{"formula": "CH3CH(CH3)NC(CH2)NCH(CH3)CH3 on η2-CuAl(001) with mixed Al/Cu termination (cell axes ordered b < c < a)", "xc": "optB88-vdW//rev-vdW-DF2", "remark": "the same calculation in rev-vdW-DF2 missed its lab check", "formation energy (gas-phase references: CH4, NH3, H2) [eV]": 4.80}
{"formula": "interstitial O near the interfaces of the HfO2/SiO2 stack on Si(110)", "case": "1.1 Å into the amorphous HfO2 from interface 3, the second interface of SiO2 with HfO2, bonded to 3 Hf + 1 O at charge 0, bonded to 2 Hf at charge -2, Fermi level at the VBM of Si, against O2 molecules", "xc": "HSE06 hybrid DFT", "remark": "one site in one model; not checked against measurements", "defect formation energy E_f for q = 0 [eV]": 1.19, "defect formation energy E_f for q = -1 [eV]": 0.70}
{"formula": "Zn on Hf's site near the interface of amorphous HfO2 on amorphous In3GaZn2O8", "case": "1.7 Å into the amorphous HfO2 from interface 2, at a site bonded to 6 O, Fermi level at the VBM of amorphous In3GaZn2O8, against hcp Zn and hcp Hf", "xc": "r2SCAN meta-GGA", "remark": "one site in one model; not checked against measurements", "defect formation energy E_f for q = +1 [eV]": 9.01, "defect formation energy E_f for q = 0 [eV]": 9.19, "defect formation energy E_f for q = -1 [eV]": 10.07}
{"formula": "MoBr(ads) on Mo3Si(110) with Si termination and a precoverage of 14.8 Si/nm²", "case": "lateral cell area: 1.35 nm²", "xc": "r2SCAN+rVV10//rev-vdW-DF2", "remark": "the same calculation in rev-vdW-DF2 missed its lab check on clean surfaces; the surface itself rearranges; the layer has a lower arrangement that the search missed", "E_form (ref. Mo(s), HBr(g), H2(g)) [eV]": -1.62, "shift in adsorption energy vs. the clean surface (positive if weaker) [eV]": -0.67}